(010) monoclinic CsMgInAs2 surface (space group C2/m, #12), thickness t = 4.4 Å / PBEsol / calculated smallest direct gap: 1.261 eV